DFT results

Ag8PdIn7Te8Se8 [C2] by r2SCAN+rVV10 → bulk elastic modulus 42 GPa